Computed values

We ran ωB97M-V/SMD//B3LYP-D4 on the aqueous oxidation of the Si-Si bond of SiH(OSiH3)(SiH3)-SiH3 (a cluster model of silicon's native oxide) by HO2⁻ (3 further explicit waters, etchant at 1 mol/L, multistep oxidation) (remark: this method missed its lab check) and found that its gas-phase electronic part of the Gibbs energy barrier at 25 °C is -97.4 kJ/mol, its continuum solvation part of the Gibbs energy barrier at 25 °C is 61.2 kJ/mol, its zero-point part of the Gibbs energy barrier at 25 °C is 9.6 kJ/mol, its thermal enthalpy part of the Gibbs energy barrier at 25 °C is -1.2 kJ/mol and its entropic (-TΔS) part of the Gibbs energy barrier at 25 °C is 55.3 kJ/mol. When Mg_4 cluster on graphene (lowest-energy structure found, unreacted with the surface) is calculated with rev-vdW-DF2 (remark: the same calculation in r2SCAN+rVV10 missed its lab check; a larger cell may hold a lower, longer shape), the binding energy per atom against isolated adatoms (positive if bound) is 0.22 eV, the energy to detach one atom as an isolated adatom is 0.65 eV, the energy per atom relative to the bulk metal is 1.00 eV, the binding energy per atom against free atoms (positive if bound) is 0.37 eV and the energy to split into adsorbed clusters of 2 and 2 atoms is 0.74 eV. When Hf$_{0.5}$Zr$_{0.5}$O$_{2}$:Sc (Pca2₁, 6.25% cation-site substitution, 1.56% of O sites vacant for charge balance) ((111)-oriented film at +3% epitaxial strain, biaxial, one Hf$_{15}$Zr$_{15}$Sc$_{2}$O$_{63}$ special quasirandom structure, uniform switching in which polar layers become spacers and vice versa) is calculated with r2SCAN+rVV10 (remark: the band's highest image may be no saddle), the volume per cation site (at the transition state) is 36.39 Å³ and the calculated band gap (at the transition state) is 4.03 eV. We ran rev-vdW-DF2 on SiI$_{3}$CH$_{3}$ on Si-terminated Mo$_{3}$Si(110) (remark: this method missed its lab check) and found that its adsorption energy (negative if bound) is -2.17 eV and its formation energy (against CH4(g), SiH4(g), HI(g) and H2(g)) is -4.12 eV. We ran r2SCAN on r2SCAN+rVV10 geometries on a surface O atom (bonded to 3 Zr; 2.5 Å below the surface's top heavy atom; one of 3 alike) of bare monoclinic ZrO2(-111) and found that its Bader charge of O (ground state) is -1.29 e and its Bader charge of O (with the core hole, counting its charge) is -0.81 e. When an O atom (bonded to 3 In and 1 Zn at 1.98 to 2.38 Å) in amorphous In-Ga-Zn oxide (In:Ga:Zn = 5:1:6) (defect-free, quenched sample 2) is calculated with r2SCAN with semicore states (remark: such values missed their lab check; a learned potential made the glass), the quadrupole coupling C_Q of ¹⁷O is -1.71 MHz. When the vapor-phase conversion of MoOCl$_{4}$ and AlH(CH$_{3}$)$_{2}$ into MoH(O)Cl$_{3}$ and Al(CH$_{3}$)$_{2}$Cl by exchange of ligands is calculated with ωB97X-D3(BJ), the transition-state entropy at 298 K and 1 bar (relative to the separated reactants, singlet path, step 2 of 2) is -178.7 J/(mol K) and the zero-point contribution to the transition-state enthalpy (relative to the separated reactants, singlet path, step 2 of 2) is 9.9 kJ/mol. When P incorporated on the N sublattice (P$_{\mathrm{N}}$) in BN in F$\bar{4}$3m (uncharged defects, concentration 1×10^20 cm^-3) is calculated with r2SCAN + T-matrix and Boltzmann transport (remark: this method missed its lab check), the mean phonon-defect scattering rate from the force-constant change alone (3 THz) is 0.016 ns⁻¹, the mean phonon-defect scattering rate from the force-constant change alone (4 THz) is 0.051 ns⁻¹, the mean phonon-defect scattering rate from the force-constant change alone (6 THz) is 0.31 ns⁻¹, the mean phonon-defect scattering rate from the force-constant change alone (8 THz) is 1.2 ns⁻¹, the mean phonon-defect scattering rate from the force-constant change alone (12 THz) is 8.1 ns⁻¹ and the mean phonon-defect scattering rate from the force-constant change alone (16 THz) is 47 ns⁻¹. When a polar Pca2_1 Hf$_{0.5}$Zr$_{0.5}$O$_{2}$(001) slab between the (110) faces of two platinum electrodes shorted together (8 cation planes thick, ordered alloy, fcc Pt strained to fit the film, abrupt single-domain model, polarization counted from cubic fluorite, polarized from bottom to top, with one O moved from the film's outermost layer into the electrode at the top interface, one per 79 Å², neutral cell, planes counted from the interface that the polarization points away from) is calculated with r2SCAN+rVV10 (remark: not checked against measurements; the electrode is strained by up to 5.7%; an electrode reconstructed; the defect is spread over several sites), the out-of-plane polar cation-anion offset in cation plane 2 is 0.31 Å, the out-of-plane polar cation-anion offset in cation plane 3 is 0.32 Å, the out-of-plane polar cation-anion offset in cation plane 4 is 0.32 Å, the out-of-plane polar cation-anion offset in cation plane 5 is 0.32 Å, the out-of-plane polar cation-anion offset in cation plane 6 is 0.33 Å and the out-of-plane polar cation-anion offset in cation plane 7 is 0.34 Å. We ran B2GP-PLYP-D3(BJ)//ωB97X-D3(BJ) on the gas-phase dissociative electron attachment e⁻ + SnH3(SiH3) → SnH3 + SiH3⁻ (remark: not checked against measurements) and found that its thermochemical threshold energy at 0 K is 1.62 eV. When the exchange of a host Al atom with a neighboring Al vacancy in ScAl intermetallic in Pm$\bar{3}$m (d = 3.37 Å, Δ(x, y, z) = (1, 0, 0) in fractional coordinates) is calculated with DFT (r2SCAN) (remark: not checked against measurements; may depend on the cell's size; the crystal distorts easily, so it may depend on the cell), the energy barrier is 2.73 eV. We ran TASK on interstitial H near the interface of nitrided SiO2 on the polar faces of 4H-SiC (1.1 Å into the amorphous SiO2 from interface 1, the Si face, (0001), of 4H-SiC against nitrided SiO2, bonded to 1 C at charge +2, bonded to 1 Si at charge -1) (remark: one site in one model; the same calculation in HSE06 missed its lab check) and found that its effective correlation energy U (charge 0) is -0.03 eV. We ran hybrid DFT (HSE06) on the vacancy-Mg pair (V$_{\mathrm{O}}$–Mg$_{\mathrm{Ga}}$) in beta-Ga$_{2}$O$_{3}$ in C2/m (charge 0, spin 1/2, on the O site with 3 Ga at a mean 1.91 Å and the Ga site with 6 O at a mean 2.00 Å, about C1 symmetry, nucleus: O with 3 Ga at 1.84 to 1.95 Å, 1.84 Å from the atom with the most spin) (remark: this charge is never the stable one) and found that its principal ¹⁷O hyperfine value (smallest in size) is -37.9 MHz, its principal ¹⁷O hyperfine value (middle in size) is -38.5 MHz, its principal ¹⁷O hyperfine value (largest in size) is -68.8 MHz and its core-polarization part of the isotropic ¹⁷O hyperfine coupling is 7.55 MHz. When the reaction SiH3(NiPr2) → SiH3* + NiPr2* (SiH3(NiPr2) = (diisopropylamino)silane) at a full inhibitor layer of butanethiol (bound by BuSH → C4H9* + S* + ½ H2; 2.7 per nm²) on bare W(110) (1.48 nm² cell) is calculated with r2SCAN+rVV10 (remark: not checked against measurements; the inhibitors move aside, over an unknown barrier), the reaction energy (from the separated reactants to the adsorbed products) is 0.30 eV. When NiAl(110) / TaN(0001) (WC type, Ta-terminated) coincidence interface containing interstitial C (areal solute density 1/1.51 nm⁻², commensurate 13:20 surface cells, θ = 16.1°, ε(TaN) = 1.5%, -0.6%) is calculated with DFT (r2SCAN) (remark: this method missed its lab check; an idealized interface, with no sites tried inside the TaN; a lower, rearranged form isn't counted; the host has moments that may be an artifact; the conductor would break within itself first), the Rice-Wang change in the work of separation per solute atom (negative if embrittling) (solute on the TaN fracture surface) is -0.62 eV and the change in the work of separation per area (solute on the TaN fracture surface) is -0.07 J/m². When a substitutional Ag dopant (Ag$_{\mathrm{Al}}$) in Al in Fm$\bar{3}$m is calculated with RPBE + defect scattering theory, the residual resistivity in the dilute limit is 1.07 μΩ cm per at.%.